Simulation summary

When a neutral Mg vacancy in Mg2GeSe4 (space group Pnma) (Mg-rich) is calculated with r2SCAN meta-GGA, the defect formation energy is 4.7 eV.